Calculated properties

Task: estimate the HSE06 ΔSCF on r2SCAN+rVV10 geometries result for a surface Ge atom (bonded to 3 Ge, and to Si of the adsorbate; 0.5 Å below the adsorbate-free surface's top heavy atom) beside reacted SiI4 (split into I2Si (on Ge) and 2 × I (on Ge)) on clean (100) surface of germanium with p(2×2) ordering of buckled dimers (θ = 0.78 nm⁻²) (remark: its lab check passed, but had no case like this; a 3p hole stands in for the 3d one; other products may be lower).
Answer: Ge 3d5/2 BE (vs. E_vac of the adsorbate-free surface, one-point calibration to experiment) 33.60 eV and ΔBE(Ge 3d5/2) vs. the substrate peak -0.22 eV